Computed values

compound  space group  system  method  remark  result
clean W(110)  -  surface W atom (bonded to H and 10 W; level with the adsorbate-free surface's top heavy atom; one of 3 alike) beside reacted HF (split into F (on W) and H (on W)), adsorption density 0.88 nm⁻²  RPBE ΔSCF on r²SCAN+rVV10 geometries  its lab check passed, but had no case like this; other products may be lower  W 4f7/2 core-level binding energy (CLBE, Fermi-level reference, aligned to one measured peak) 31.21 eV; XPS chemical shift of W 4f7/2 from the substrate component -0.18 eV
RP Sr4Ti3O10  -  (001) film at -3% biaxial strain, space group Cmce, the ideal Ruddlesden-Popper cell's axes a ≤ b  DFT-LDA  the same calculation in PBEsol on the r2SCAN+rVV10 structure missed its lab check; the Ruddlesden-Popper cell can't hold tilts that may lower it  optical dielectric constant along the a axis 5.85; ε∞ along b 5.85; cc component of the high-frequency dielectric tensor ε∞ 5.45
AlCl adsorbed on Mo(321)  -  -  optB88-vdW//rev-vdW-DF2  the same calculation in rev-vdW-DF2 missed its lab check  ΔE_ads (negative for stable adsorption) -3.48 eV; formation energy with Al(s), HCl(g) and H2(g) as reference states -3.28 eV
Sn-alloyed anatase TiO2 with 6 Sn on the Ti sublattice per 8 formula units  -  one SQS realization, zero-stress geometry, s.g. C2/m, axes in the parent anatase setting with a ≤ b  DFT-LDA  not checked against measurements  unit-cell dimension a 3.891 Å; lattice constant b 3.910 Å; c-axis length 10.149 Å; Vf.u. 38.60 Å3; maximum lattice angle deviation from 90° 0.2 deg
gaseous silicon difluoride (SiF2)  -  F atom (bonded to Si; one of 2 alike), gas phase, single molecule  r²SCAN on r²SCAN+rVV10 geometries  -  ground-state partial charge on F from Bader analysis -0.85 e; Bader charge on F in the core-hole state, including the charge of the hole -0.03 e
TiN(111), with a full layer of F in the places of the next N  -  HfCl4 adsorbed, 0.93 nm² cell  optB88-vdW//r²SCAN+rVV10  not checked against measurements  E_ads of the molecule (negative = bound) -0.52 eV
gas-phase dissociative ionization e⁻ + ZnEt(OMe) → ZnEt + OCH3⁺ (rearranged) + 2 e⁻  -  -  ωB97M-V//ωB97X-D3(BJ)  not checked against measurements  thermodynamic threshold energy at 0 K 10.79 eV
amorphous Si3N4 with 4.3 NH2 and 4.3 NH per nm²  -  MoO2Cl2 adsorbed on a full inhibitor layer of butanoic acid (bound by nPrCOOH + NH2* → C4H7O2* + NH3; 4.3 per nm²), less one molecule per cell,, 1.16 nm² cell  transition-state theory on ωB97M-V//r²SCAN+rVV10  not checked against measurements; one patch of a glass that a learned potential made; the slab has a lower form; with estimated vibrations  Arrhenius E_des for intact molecular desorption at 400 °C 0.89 eV; base-10 logarithm of the rate constant for desorption of the intact molecule in s⁻¹ at 250 °C 9.2; base-10 logarithm of the rate constant for desorption of the intact molecule in s⁻¹ at 400 °C 11.2; base-10 logarithm of the rate constant for desorption of the intact molecule in s⁻¹ at 550 °C 12.4
amorphous In-Ga-Zn oxide (In:Ga:Zn = 1:3:6)  -  O atom (neighbours Ga at 1.84 Å (which has 3 O), Ga at 1.87 Å (4 O), Zn at 1.97 Å (5 O); 2.88 Å from the defect) at an O vacancy holding two H (charge 0; as two H on metals; the missing O was bonded to 1 In, 1 Ga and 1 Zn; nearest metals Ga at 2.2 Å, Zn at 2.2 Å, In at 2.3 Å, Zn at 3.3 Å and Zn at 3.5 Å)  LAK ΔSCF on r²SCAN geometries  not checked against measurements; a learned potential made the glass  ΔBE(O 1s) relative to the O mean in the defect-free film 0.29 eV
zinc-blende BP  -  H(P), charge q = 0, with off-site relaxation of H, n_def = 1×10²⁰ cm⁻³  HSE06 (partly with r²SCAN force constants) + T-matrix and Boltzmann transport  the same calculation in r2SCAN missed its lab check; from a small supercell, whose images affect the defect strongly  average mass-only phonon-defect scattering rate at 1.5 THz 0.030 ns⁻¹; average mass-only phonon-defect scattering rate at 2 THz 0.093 ns⁻¹; average mass-only phonon-defect scattering rate at 3 THz 0.45 ns⁻¹; average mass-only phonon-defect scattering rate at 4 THz 1.4 ns⁻¹; average mass-only phonon-defect scattering rate at 6 THz 6.6 ns⁻¹; average mass-only phonon-defect scattering rate at 8 THz 26 ns⁻¹
alpha-quartz SiO2  P3221  K(i)–Ge(Si) complex, charge +1, atom: K with 9 O at 2.42 to 3.22 Å, 3 Si at 2.92 to 3.08 Å and 1 Ge at 3.07 Å, part of the defect  r²SCAN ΔSCF  such values missed their lab check, which had only other elements  K 2p XPS chemical shift vs. interstitial K (q = +1) -0.04 eV; initial-state contribution to the K 2p core-level shift relative to interstitial K in charge state +1 -0.01 eV; final-state contribution to the K 2p core-level shift relative to interstitial K in charge state +1 -0.03 eV
gaseous TaHF2⁻  -  doublet, anion of: difluorohydridotantalum  ωB97X-D3(BJ)  -  Ta-H internuclear distance 1.799 Å; center-to-ligand Ta-F separation 1.907 Å; angle between two Ta–F bonds 147 deg; minimum bond angle θ(F–Ta–H) 106 deg; maximum F–Ta–H valence angle 107 deg
(001)-oriented monoclinic HfO2 after surface hydroxylation (7.6 × 10¹⁴ OH/cm² in bridging sites)  -  C atom (in C6H16HfN2; bonded to 3 H and N; one of 2 alike) of the adsorbed product of the step O-H* + O-Hf(NEtMe)3* → (O)2Hf(NEtMe)2* + HNEtMe (earlier: Hf(NEtMe)4 binds at O-H and loses NEtMe as HNEtMe), adsorption density 0.95 nm⁻²  PBEsol ΔSCF on r²SCAN+rVV10 geometries  its lab check passed, but had no case like this; the product may have lower forms  C 1s core ionization energy (relative to the vacuum level of the surface with no adsorbate, calibrated using one experimental peak) 290.36 eV
tetragonal YNi2Ge2  I4/mmm  J ⟂ [1-11] within the (110) surface plane, single crystal, Fuchs-Sondheimer-type diffuse surfaces with p = 0  r²SCAN + a Boltzmann size-effect model  not checked against measurements; its bulk resistivity comes from a calculation that missed its lab check  resistivity of a 5 nm wide square wire at 295 K 51.4 μΩ·cm; resistivity of a 10 nm wide square wire at 295 K 38.4 μΩ·cm; resistivity of a 20 nm wide square wire at 295 K 31.7 μΩ·cm
cubic InAs  F-43m  tensile axis ∥ [110], all other σij = 0  r²SCAN  -  deformation energy ΔE at 15% strain in tension 115.5 meV/atom; deformation energy ΔE at 17.5% strain in tension 148.8 meV/atom; deformation energy ΔE at 20% strain in tension 183.5 meV/atom; deformation energy ΔE at 22.5% strain in tension 218.9 meV/atom; deformation energy ΔE at 25% strain in tension 253.3 meV/atom; deformation energy ΔE at 27.5% strain in tension 285.1 meV/atom
a-In-Zn-O (cation ratio In:Zn = 1:1)  -  In atom (bonded to 5 O at 2.05 to 2.45 Å), quenched sample no. 2, free of defects  r²SCAN with semicore states  such values missed their lab check, which had only other elements; a learned potential made the glass; the sign means little, as η is near 1  ¹¹⁵In NQCC (C_Q) -225 MHz
the gas-phase reaction Al(C2H5)2(dmap) → Al(CH3N(CH2)CH2CH(CH3)O)(C2H5) + C2H6  -  dmap: 1-dimethylamino-2-propoxide  r²SCAN+rVV10//PBE0-D3(BJ)  the same calculation in ωB97M-V missed its lab check on main-group barriers  ΔH‡(298 K), single step 205.6 kJ/mol
monoclinic Ga2O3  -  V(Ga)–Hf(Ga) complex, at the global minimum of its migration energy profile  HSE  depends on the cell's size; not checked against measurements  relaxation volume of the defect with charge -2, electron chemical potential at the VBM 9.3 Å3; relaxation volume of the defect with charge -2, electron chemical potential at the CBM -5.5 Å3
wurtzite GaN  P63mc  V(Ga)–O(N) complex, charge -2, atom: Ga with 1 O at 1.90 Å and 3 N at 1.92 to 1.95 Å, 1.9 Å from the defect  r²SCAN ΔSCF  such values missed their lab check, which had only other elements  Ga 2p core-level shift relative to the perfect crystal -0.36 eV; Ga 2p initial-state CLS vs. defect-free bulk -0.47 eV; final-state contribution to the Ga 2p core-level shift relative to the perfect crystal 0.11 eV
cubic Nb3Al2N  P4132  geometry optimized at the r²SCAN level  GGA-PBEsol  -  ρλ at constant λ 34.8 ×10⁻¹⁶ Ω m²
an isolated pair of neutral N and Mo atoms  -  lowest electronic state found, relative to the separate atoms  scalar-relativistic Hartree-Fock  not checked against measurements  interaction energy at a separation of 1 Å 35.22 eV; interaction energy at a separation of 1.1 Å 18.98 eV; interaction energy at a separation of 1.2 Å 9.736 eV; interaction energy at a separation of 1.3 Å 4.545 eV; interaction energy at a separation of 1.4 Å 1.806 eV; interaction energy at a separation of 1.5 Å 0.549 eV
one Li atom on free-standing graphene with a single C vacancy whose 3 rim atoms are replaced by N  -  where it lands, in a periodic sheet of 71 atoms  r²SCAN+rVV10  -  φ on the metal-atom side 3.96 eV
amorphous In-Ga-Zn oxide (In:Ga:Zn = 3:1:2)  -  Ga atom (bonded to 5 O; 2.43 Å from the defect) at an O vacancy holding two H (charge +2; as one H on metal and a hydroxyl; the missing O was bonded to 2 In and 1 Ga; nearest metals In at 2.1 Å, In at 2.4 Å, Ga at 2.4 Å, Ga at 3.2 Å and Zn at 3.5 Å)  HSE06 on r²SCAN geometries  such values missed their lab check; a learned potential made the glass  C_Q(⁷¹Ga) 20.0 MHz
hexagonal WNiP2  P63/mmc  geometry optimized at the r²SCAN level  HSE06 + Boltzmann transport with a constant mean free path  the same calculation in r2SCAN missed its lab check  ordinary Hall effect (OHE) coefficient in a weak a-axis magnetic field at 295 K (negative for electrons) 1.34 ×10⁻¹⁰ m³/C; ordinary part of the weak-field Hall coefficient at 295 K for H//c (RH < 0 if electron-like) -15.0 ×10⁻¹⁰ m³/C; ordinary Hall effect (OHE) coefficient averaged over orientations at 295 K (weak field, negative for electrons) -4.09 ×10⁻¹⁰ m³/C